DFT results

r2SCAN+rVV10 with HSE06 band edges gives interstitial Se in Rb2CuTaSe4 (space group Fddd) a zero phonon line (hole capture at charge -1) of 2.33 eV, a relaxation energy (hole capture at charge -1) of 0.82 eV, a mean phonon energy (hole capture at charge -1) of 20 meV, a lower bound on the Huang Rhys factor (hole capture at charge -1) of 42.0, a classical barrier to nonradiative capture (hole capture at charge -1) of 0.69 eV and an emission peak if radiative (hole capture at charge -1) of 1.51 eV.